DFT results

PBEsol gives the (10-11) surface of Ti4C (R-3m) (10.3 Å film) a near-Fermi-level density of states (DOS, window half-width ≈ 0.2 eV) of 1.076 states/eV per atom.
LC-ωPBE predicts that V$_{\mathrm{Ca}}^{×}$ in CaCrF$_6$ (R$\bar{3}$) (32-atom cell) has a calculated electronic gap between occupied and empty levels of 0.821 eV, a M$_{tot}$ per cell of 6 Bohr magnetons and a largest on-site spin moment of 1.717 Bohr magnetons.
HSE06 predicts that the (100) surface plane of Cu$_2$GaLa$_2$ (Immm) (6.4 Å film) has a calculated band gap of 0.0 eV.
PET-MAD-S 1.6 (machine-learned potential) gives Al$_3$Pd$_2$Sc$_3$Si (P$\bar{6}$2m) a lowest q = 0 optical phonon frequency ν$_{opt}$ (minus sign if imaginary) of 114.1 1/cm.
SCAN+rVV10 gives As$_{\mathrm{Si}}$ (5-fold site) in La$_2$Pd$_4$ScSi$_3$ (C222) (1 in 9) a near-Fermi-level density of states (DOS, window half-width ≈ 0.4 eV) of 0.586 states/eV per atom.
r2SCAN predicts that Sc substituting for Y in YSi2 (P6/mmm) (1 in 8) has a substitution energy of 0.7 eV.
HSE06 predicts that the (10$\bar{1}$0) surface plane of In$_2$NTi$_6$ (P$\bar{3}$m1) (15.3 Å film) has a work function Φ of 4.2 eV.
r2SCAN gives tetragonal DyNi2P2 (I4/mmm) a cell volume per atom of 14 Å³ per atom.
HSE06 predicts that O$_{\mathrm{i}}^{×}$ in Cu$_4$MnSn (Cm) (36-atom cell) has a M$_{tot}$ per cell of 0.266 Bohr magnetons and a largest on-site spin moment of 4.477 Bohr magnetons.
optB88-vdW predicts that the (100) surface of TiV5 (Cmmm) (6.5 Å film) has a near-Fermi-level density of states (DOS, window half-width ≈ 0.2 eV) of 1.694 states/eV per atom.
PET-MAD-S 1.6 (machine-learned potential) gives Ca$_2$LaZn$_3$ (P4/mmm) a lowest q = 0 optical phonon frequency ν$_{opt}$ (minus sign if imaginary) of 66.29 1/cm.
r2SCAN predicts that the (001) surface of PtGeTe (P213) (15.6 Å film) has an electron affinity χ of 4.8 eV.